Computed values

When rocksalt-structured AlN with substitutional Cr at a cation fraction of 33.3% (stress-free, one quasi-random Al32Cr16N48 cell) is calculated with LDA (remark: not checked against measurements; an electronic state is unsure), the cell length a is 4.023 Å. When the reaction O-H* + Ru(cymene)(chd) → O-Ru(cymene)(chd·H)* (Ru(cymene)(chd) = (1,3-cyclohexadiene)(p-cymene)ruthenium) on β-Si3N4(0001) with 6.0 OH/nm² and 6.0 NH/nm² (1.50 nm² cell) is calculated with r2SCAN+rVV10 (remark: the slab has a lower form), the dTS(H–C) of the bond formed in the reaction is 1.13 Å, the dTS(Ru–O) of the bond formed in the reaction is 3.01 Å, the O–H separation at the saddle point for the bond that breaks is 1.86 Å, the lower bound on the saddle-point imaginary frequency is 250 cm^-1 and the zero-point energy of the transition state less that of the separated reactants is -0.01 eV. We ran ωB97X-D3(BJ) on gaseous RuCl2(NH2)⁺ (triplet, cation of: amidodichlororuthenium) and found that its q_Hirshfeld(Ru) is 0.77 e, its Hirshfeld charge on each Cl atom is 0.01 e, its Hirshfeld group charge q(NH2) of the amido ligand is 0.21 e, its Hirshfeld spin density on Ru is 1.69, its Hirshfeld spin population on each Cl atom is 0.20 and its net spin population on the amido moiety in the Hirshfeld scheme is -0.10. When the gas-phase reaction SiCl(CH3)3 + SiF(OSiH3)3 → SiF(CH3)3 + SiCl(OSiH3)3 (second reactant: a molecular model of a fluoride; surface modeled: silica) is calculated with ωB97X-D3(BJ), the length of the newly formed Si–F bond in the first product is 1.62 Å, the Mayer bond order of the new Si-F bond in the first product is 1.07, the Si Hirshfeld charge (first product) is 0.45 e, the Si–Cl internuclear separation for the new bond in the second-listed product is 2.06 Å, the Mayer bond order of the new Si-Cl bond in the second product is 1.12 and the Hirshfeld charge of the reaction-site Si atom in the second product is 0.57 e.